We ran HSE06 on the (001) RbAuCdS2 surface (Pcca) (film thickness 10.4 Å) and found that its CBM depth below vacuum is 2.6 eV. We ran r2SCAN on substitutional Li on the Zn site in Ti2ZnN (P63/mmc) (sublattice concentration 1/8) and found that its a is 2.998 Å, its c lattice constant is 13.44 Å, its average nearest-neighbor distance at the 12-coordinate dopant site is 2.926 Å and its ΔV/V (per-atom volumes) is 0.538 %.